DFT results

We ran DFT (r2SCAN) on Ca2O3S3Ti2 (space group Fmm2) and found that its formation energy is -2.57 eV per atom.

When Li2MgS4Sn (space group P-42m) is calculated with DFT (PBEsol), the formation energy is -1.05 eV per atom.

We ran MS2 on YScRh2Te2 (space group P-4m2) and found that its formation energy is -1.13 eV per atom.

When Ge2V (space group I4/mmm) is calculated with DFT (LDA), the formation energy is -0.17 eV per atom.

When Ni3W (space group P6_3/mmc) is calculated with MS1 (remark: doubtful: it includes the strain energy of another functional's geometry), the formation energy is 0.00 eV per atom.

We ran rVV10 on C3H3N7Se3 (space group P-1) and found that its formation energy is 0.32 eV per atom.

When AsGa5S3Sb2 (space group Pmm2) is calculated with DFT (PBEsol), the formation energy is -0.35 eV per atom.

We ran WC on CdMg3Se4 (space group I-42m) (remark: doubtful: it includes the strain energy of another functional's geometry) and found that its formation energy is -1.06 eV per atom.